Simulation summary

crystal & space group & system & method & result & lab value \\
\hline
Ge$_7$Sn$_5$ & R3 & - & DFT-r2SCAN & ρ$_{calc}$ 5.499 g cm⁻³; mean nearest-neighbor separation 2.550 Å; lattice constant a 7.383 Å; c-axis lattice parameter 21.15 Å; avg. NN distance at the Sn site (4 neighbors) 2.683 Å & - \\
NaCl-type scandium monocarbide & - & - & DFT-PBEsol & ρ$_{calc}$ 3.792 g cm⁻³; mean nearest-neighbor separation 2.319 Å; lattice constant a 4.638 Å; avg. NN distance at the Sc site (6 neighbors) 2.319 Å & density = 3.59 g/cm³ \\
Na$_4$Ca$_2$CS$_2$ & P4/mmm & - & DFT-PBE & ρ$_{calc}$ 1.968 g cm⁻³; mean nearest-neighbor separation 2.624 Å; lattice constant a 5.187 Å; c-axis lattice parameter 7.786 Å; avg. NN distance at the Ca site (2 neighbors) 2.593 Å & - \\
Au$_4$Ag$_5$Sn$_3$ & P3m1 & - & DFT-PBEsol & ρ$_{calc}$ 12.57 g cm⁻³; mean nearest-neighbor separation 2.853 Å; lattice constant a 4.713 Å; c-axis lattice parameter 11.55 Å; avg. NN distance at the Ag site (14 neighbors) 3.076 Å & - \\
YSO (Y$_2$SiO$_5$) & Cmcm & - & DFT-PBE & ρ$_{calc}$ 4.381 g cm⁻³; mean nearest-neighbor separation 1.916 Å; lattice constant a 4.005 Å; unit-cell edge length b 10.78 Å; c-axis lattice parameter 10.04 Å; avg. NN distance at the Si site (2 neighbors) 1.738 Å & Y2SiO5 (C2/c): density = 4.44 g/cm³ (single crystal, X-ray density, X-ray diffraction) \\
Nb$_2$SSe$_2$Te & P3m1 & P3m1 chemical order, 19% hetero-pairs & r2SCAN+D3(BJ) & ρ$_{calc}$ 6.163 g cm⁻³; mean nearest-neighbor separation 2.587 Å; lattice constant a 3.478 Å; c-axis lattice parameter 25.89 Å & - \\
CdAl$_2$SnO$_6$ & P$\bar{6}$m2 & - & DFT-r2SCAN & ρ$_{calc}$ 5.164 g cm⁻³; mean nearest-neighbor separation 1.985 Å; lattice constant a 3.357 Å; c-axis lattice parameter 12.56 Å; avg. NN distance at the Al site (6 neighbors) 2.132 Å & - \\
CoPd$_3$ & P4/mmm & under 8 GPa pressure & DFT-PBEsol & ρ$_{calc}$ 11.94 g cm⁻³; mean nearest-neighbor separation 2.578 Å; shortest Pd–neighbor distance in the first coordination shell 2.552 Å; distance from palladium to the furthest atom in its first coordination sphere 3.756 Å; change in cell volume -4.943 % & - \\
BaPbTi$_2$O$_6$ & P4/mmm & - & DFT-PBEsol & ρ$_{calc}$ 7.249 g cm⁻³; mean nearest-neighbor separation 2.129 Å; lattice constant a 3.948 Å; c-axis lattice parameter 7.883 Å; avg. NN distance at the Pb site (12 neighbors) 2.778 Å & - \\
Zn$_2$SbBr & R$\bar{3}$m & - & DFT-r2SCAN & ρ$_{calc}$ 5.855 g cm⁻³; mean nearest-neighbor separation 2.799 Å; lattice constant a 4.062 Å; c-axis lattice parameter 19.79 Å; avg. NN distance at the Sb site (6 neighbors) 2.723 Å & - \\
CdSnSbCl & Amm2 & - & DFT-PBEsol & ρ$_{calc}$ 6.366 g cm⁻³; mean nearest-neighbor separation 2.960 Å; lattice constant a 3.493 Å; unit-cell edge length b 4.784 Å; c-axis lattice parameter 12.12 Å; avg. NN distance at the Cd site (11 neighbors) 3.288 Å & - \\
rock-salt CaTe & Fm-3m & - & DFT-PBEsol & ρ$_{calc}$ 4.456 g cm⁻³; mean nearest-neighbor separation 3.150 Å; lattice constant a 6.299 Å; avg. NN distance at the Te site (6 neighbors) 3.150 Å & density = 4.33 g/cm³ (B1), a = 6.34 Å (rock-salt, 298 K) \\
CsBaInP2 & P-4m2 & - & DFT-PBEsol & ρ$_{calc}$ 3.657 g cm⁻³; mean nearest-neighbor separation 3.064 Å; lattice constant a 5.038 Å; c-axis lattice parameter 7.998 Å; avg. NN distance at the Cs site (6 neighbors) 3.682 Å & - \\
yttrium orthoaluminate (YAlO$_3$) & R32 & - & DFT-PBEsol & ρ$_{calc}$ 4.811 g cm⁻³; mean nearest-neighbor separation 2.007 Å; lattice constant a 5.335 Å; c-axis lattice parameter 13.77 Å; avg. NN distance at the Y site (6 neighbors) 2.257 Å & YAlO3 (orthorhombic perovskite, Pnma): density = 5.35 g/cm³ \\
cubic BaCl2 & Fm-3m & +1.5% uniaxial strain along [001] & DFT-PBEsol & ρ$_{calc}$ 3.621 g cm⁻³; mean nearest-neighbor separation 3.142 Å; shortest Cl–neighbor distance in the first coordination shell 3.142 Å; distance from chlorine to the furthest atom in its first coordination sphere 3.142 Å; average strain perpendicular to the loading direction -0.421 % & unstrained BaCl2 (Pnma): density = 3.82 g/cm³ \\
Cu$_2$MnSnTe$_4$ & I$\bar{4}$2m & - & DFT-PBEsol & ρ$_{calc}$ 5.998 g cm⁻³; mean nearest-neighbor separation 2.592 Å; lattice constant a 6.079 Å; c-axis lattice parameter 12.15 Å; avg. NN distance at the Te site (4 neighbors) 2.637 Å & a = 6.049, c = 12.098 Å (tetragonal) \\